Crystal & Case & Method & Remark & Cu 2p3/2 binding energy (referenced to the Fermi level, calibrated to one measured line) [eV] & Binding energy offset of the copper 2p3/2 photoemission peak from the substrate's own peak [eV] & Initial-state term of ΔE$_B$(Cu 2p3/2) relative to the substrate line [eV] & Final-state contribution to the Cu 2p3/2 core-level shift relative to the substrate peak [eV] \\
\hline
bare Cu(100) slab & surface Cu atom (bonded to H and 8 Cu, and to Ge of the adsorbate; 0.1 Å above the adsorbate-free surface's top heavy atom; one of 3 alike) beside reacted GeH4 (split into GeH3 (on Cu) and H (on Cu)), 0.99 nm⁻² coverage & r²SCAN ΔSCF on r²SCAN+rVV10 geometries & its lab check passed, but had no case like this; other products may be lower & 932.97 & 0.16 & 0.06 & 0.10 \\